{"compound": "C8H4N2", "space_group": "P21/c", "method": "r²SCAN + SOC", "hole-band spin splitting [meV]": 0.00, "k-linear spin-splitting coefficient of the valence band [eV Å]": 0.00, "spin-orbit-induced spin splitting in the conduction band [meV]": 0.00, "linear spin-splitting coefficient of the conduction band [eV Å]": 0.00}
{"compound": "CH2O2·HF", "space_group": "Pnma", "method": "r²SCAN + SOC", "hole-band spin splitting [meV]": 0.00, "k-linear spin-splitting coefficient of the valence band [eV Å]": 0.00, "spin-orbit-induced spin splitting in the conduction band [meV]": 0.00, "linear spin-splitting coefficient of the conduction band [eV Å]": 0.00}
{"compound": "LaBi7Ti6O24", "space_group": "P1", "method": "r²SCAN + SOC", "hole-band spin splitting [meV]": 9, "k-linear spin-splitting coefficient of the valence band [eV Å]": 0.06, "spin-orbit-induced spin splitting in the conduction band [meV]": 41, "linear spin-splitting coefficient of the conduction band [eV Å]": 0.47}
{"compound": "Hf2ON2", "space_group": "P1", "method": "r²SCAN + SOC", "hole-band spin splitting [meV]": 29, "spin-orbit-induced spin splitting in the conduction band [meV]": 0.00, "linear spin-splitting coefficient of the conduction band [eV Å]": 0.06}
{"compound": "C14H10O2", "space_group": "P-1", "method": "r²SCAN + SOC", "hole-band spin splitting [meV]": 0.00, "k-linear spin-splitting coefficient of the valence band [eV Å]": 0.00, "spin-orbit-induced spin splitting in the conduction band [meV]": 0.00, "linear spin-splitting coefficient of the conduction band [eV Å]": 0.00}
{"compound": "FrNa5As2", "space_group": "Immm", "method": "r²SCAN + SOC", "hole-band spin splitting [meV]": 0.00, "k-linear spin-splitting coefficient of the valence band [eV Å]": 0.00, "spin-orbit-induced spin splitting in the conduction band [meV]": 0.00, "linear spin-splitting coefficient of the conduction band [eV Å]": 0.00}
{"compound": "PdSO3", "space_group": "P21/m", "method": "r²SCAN + SOC", "hole-band spin splitting [meV]": 0.00, "k-linear spin-splitting coefficient of the valence band [eV Å]": 0.00, "spin-orbit-induced spin splitting in the conduction band [meV]": 0.00, "linear spin-splitting coefficient of the conduction band [eV Å]": 0.00}
{"compound": "RbP3O8", "space_group": "P-3", "method": "r²SCAN + SOC", "hole-band spin splitting [meV]": 0.00, "k-linear spin-splitting coefficient of the valence band [eV Å]": 0.00, "spin-orbit-induced spin splitting in the conduction band [meV]": 0.00, "linear spin-splitting coefficient of the conduction band [eV Å]": 0.00}
{"compound": "Tl2PbSe2O8", "space_group": "R-3m", "method": "r²SCAN + SOC", "hole-band spin splitting [meV]": 0.00, "k-linear spin-splitting coefficient of the valence band [eV Å]": 0.00, "spin-orbit-induced spin splitting in the conduction band [meV]": 0.00, "linear spin-splitting coefficient of the conduction band [eV Å]": 0.00}
{"compound": "SnBaI4", "space_group": "C2/m", "method": "r²SCAN + SOC", "hole-band spin splitting [meV]": 0.00, "k-linear spin-splitting coefficient of the valence band [eV Å]": 0.00, "spin-orbit-induced spin splitting in the conduction band [meV]": 0.00, "linear spin-splitting coefficient of the conduction band [eV Å]": 0.00}
{"compound": "C8H18BrLiN2O4", "space_group": "Fdd2", "method": "r²SCAN + SOC", "hole-band spin splitting [meV]": 13, "spin-orbit-induced spin splitting in the conduction band [meV]": 1}
{"compound": "P-phase NbNaO3", "method": "r²SCAN + SOC", "hole-band spin splitting [meV]": 0.00, "k-linear spin-splitting coefficient of the valence band [eV Å]": 0.00, "spin-orbit-induced spin splitting in the conduction band [meV]": 0.00, "linear spin-splitting coefficient of the conduction band [eV Å]": 0.00}
{"compound": "H2ClI", "space_group": "Cm", "method": "r²SCAN + SOC", "hole-band spin splitting [meV]": 0.00, "k-linear spin-splitting coefficient of the valence band [eV Å]": 0.08, "spin-orbit-induced spin splitting in the conduction band [meV]": 3, "linear spin-splitting coefficient of the conduction band [eV Å]": 0.08}
{"compound": "γ-WBi2O6", "method": "r²SCAN + SOC", "hole-band spin splitting [meV]": 4, "spin-orbit-induced spin splitting in the conduction band [meV]": 190, "linear spin-splitting coefficient of the conduction band [eV Å]": 0.63}
{"compound": "CaTi4As6O24", "space_group": "R-3", "method": "r²SCAN + SOC", "hole-band spin splitting [meV]": 0.00, "k-linear spin-splitting coefficient of the valence band [eV Å]": 0.00, "spin-orbit-induced spin splitting in the conduction band [meV]": 0.00, "linear spin-splitting coefficient of the conduction band [eV Å]": 0.00}
{"compound": "ZnAgLiF4", "space_group": "Imma", "method": "r²SCAN + SOC", "hole-band spin splitting [meV]": 0.00, "k-linear spin-splitting coefficient of the valence band [eV Å]": 0.00, "spin-orbit-induced spin splitting in the conduction band [meV]": 0.00, "linear spin-splitting coefficient of the conduction band [eV Å]": 0.00}
{"compound": "C18H4Cl4N4S4", "space_group": "P-1", "method": "r²SCAN + SOC", "hole-band spin splitting [meV]": 0.00, "k-linear spin-splitting coefficient of the valence band [eV Å]": 0.00, "spin-orbit-induced spin splitting in the conduction band [meV]": 0.00, "linear spin-splitting coefficient of the conduction band [eV Å]": 0.00}
{"compound": "RbTlS5", "space_group": "Cm", "method": "r²SCAN + SOC", "hole-band spin splitting [meV]": 41, "spin-orbit-induced spin splitting in the conduction band [meV]": 130, "linear spin-splitting coefficient of the conduction band [eV Å]": 0.41}
{"compound": "ThCs2Br4F2", "space_group": "C2/m", "method": "r²SCAN + SOC", "hole-band spin splitting [meV]": 0.00, "k-linear spin-splitting coefficient of the valence band [eV Å]": 0.00, "spin-orbit-induced spin splitting in the conduction band [meV]": 0.00, "linear spin-splitting coefficient of the conduction band [eV Å]": 0.00}
{"compound": "SrLiKBr4", "space_group": "P21/m", "method": "r²SCAN + SOC", "hole-band spin splitting [meV]": 0.00, "k-linear spin-splitting coefficient of the valence band [eV Å]": 0.00, "spin-orbit-induced spin splitting in the conduction band [meV]": 0.00, "linear spin-splitting coefficient of the conduction band [eV Å]": 0.00}
{"compound": "C5H9NS2", "space_group": "P-1", "method": "r²SCAN + SOC", "hole-band spin splitting [meV]": 0.00, "k-linear spin-splitting coefficient of the valence band [eV Å]": 0.00, "spin-orbit-induced spin splitting in the conduction band [meV]": 0.00, "linear spin-splitting coefficient of the conduction band [eV Å]": 0.00}
{"compound": "ZnBaAsF", "space_group": "P4/nmm", "method": "r²SCAN + SOC", "hole-band spin splitting [meV]": 0.00, "k-linear spin-splitting coefficient of the valence band [eV Å]": 0.00, "spin-orbit-induced spin splitting in the conduction band [meV]": 0.00, "linear spin-splitting coefficient of the conduction band [eV Å]": 0.00}
{"compound": "Na4PbF6", "space_group": "Cmcm", "method": "r²SCAN + SOC", "hole-band spin splitting [meV]": 0.00, "k-linear spin-splitting coefficient of the valence band [eV Å]": 0.00, "spin-orbit-induced spin splitting in the conduction band [meV]": 0.00, "linear spin-splitting coefficient of the conduction band [eV Å]": 0.00}
{"compound": "C2H8BrN", "space_group": "C2/c", "method": "r²SCAN + SOC", "hole-band spin splitting [meV]": 0.00, "k-linear spin-splitting coefficient of the valence band [eV Å]": 0.00, "spin-orbit-induced spin splitting in the conduction band [meV]": 0.00, "linear spin-splitting coefficient of the conduction band [eV Å]": 0.00}